Simulation summary

crystal, case, functional, remark, shortest edge of the pseudocubic cell [Å], middle edge of the pseudocubic cell [Å], longest edge of the pseudocubic cell [Å]
monoclinic (P21/c) ZrO2 with Sr on 6.25% of the cation sites and compensating vacancies on 3.12% of the O sites, "clamped to the polar phase's (001) plane at +2% biaxial strain, in its own lowest orientation, one quasi-random Zr30Sr2O62 cell", PBEsol, not checked against measurements, 5.158, 5.170, 5.384
monoclinic (P21/c) ZrO2 with Gd on 12.5% of the cation sites and compensating vacancies on 3.12% of the O sites, "clamped to the polar phase's (001) plane at -2% biaxial strain, in its own lowest orientation, one quasi-random Zr28Gd4O62 cell", r2SCAN, not checked against measurements, 5.019, 5.203, 5.439
polar orthorhombic (Pca21) Hf0.5Zr0.5O2 with Ti on 6.25% of the cation sites, "clamped to the polar phase's (001) plane at -1% biaxial strain, in its own lowest orientation, one quasi-random Hf15Zr15Ti2O64 cell", LDA, not checked against measurements, 4.926, 5.033, 5.134
P21/c monoclinic phase of Hf0.75Zr0.25O2 with Ga dopants at 6.25% of cation sites and charge-neutralizing O vacancies at 1.56% of sites, "no applied stress, one SQS realization with cell contents Hf23Zr7Ga2O63", r2SCAN, not checked against measurements, 5.125, 5.157, 5.312
non-polar orthorhombic (Pbcn) HfO2 with Ta on 3.12% of the cation sites and N on 1.56% of the anion sites, "stress-free, one quasi-random Hf31TaO63N cell", r2SCAN, not checked against measurements, 4.901, 5.217, 5.740
"tetragonal P42/nmc phase of Hf0.5Zr0.5O2 with W substituting on 6.25% of the cation sublattice, charge-balanced by vacancies on 3.12% of the cation sites", "no applied stress, one SQS realization with cell contents Zr15Hf14W2O64", HSE06, "not checked against measurements; the tetragonal cell is distorted, and is tetragonal only on average", 5.077, 5.084, 5.228
"tetragonal (P42/nmc) HfO2 doped with Si on 3.12% of the cation sites, plus uncompensated vacancies on 3.12% of the O sites", "no applied stress, one SQS realization with cell contents Hf31SiO62", PBEsol, not checked against measurements, 5.033, 5.035, 5.139
P21/c monoclinic phase of HfO2 with Sr dopants at 6.25% of cation sites and charge-neutralizing O vacancies at 3.12% of sites, "in-plane lattice fixed to the polar phase's (001) plane at 0% biaxial strain, most stable orientation of this phase, one Hf30Sr2O62 special quasirandom structure", r2SCAN, not checked against measurements, 5.036, 5.274, 5.321
"Ba-doped, O-deficient tetragonal ZrO2 (P42/nmc) with Ba on 3.12% of cation sites and compensating vacancies on 1.56% of O sites", "in-plane lattice fixed to the polar phase's (001) plane at -2% biaxial strain, most stable orientation of this phase, one Zr31BaO63 special quasirandom structure", r2SCAN, not checked against measurements, 4.973, 5.202, 5.268
P21/c monoclinic phase of HfO2 with Ba dopants at 6.25% of cation sites and charge-neutralizing O vacancies at 3.12% of sites, "no applied stress, one SQS realization with cell contents Hf30Ba2O62", r2SCAN, not checked against measurements, 5.147, 5.157, 5.385
"tetragonal ZrO2:Sr,Mo (P42/nmc, 3.12% Sr and 3.12% Mo relative to all cations)", "no applied stress, one SQS realization with cell contents Zr30SrMoO64", r2SCAN, not checked against measurements, 5.109, 5.119, 5.245
"tetragonal (P42/nmc) Hf0.5Zr0.5O2 with La on 6.25% of the cation sites, Al on 6.25% of the cation sites and compensating vacancies on 3.12% of the O sites", "stress-free, one quasi-random Hf14Zr14La2Al2O62 cell", PBEsol, "not checked against measurements; the tetragonal cell is distorted, and is tetragonal only on average", 5.103, 5.113, 5.144